We ran MACE-MPA-0+D3(BJ) (machine-learned potential) on CaSc2O4 [Fd-3m] and found that its bulk modulus is 130 GPa.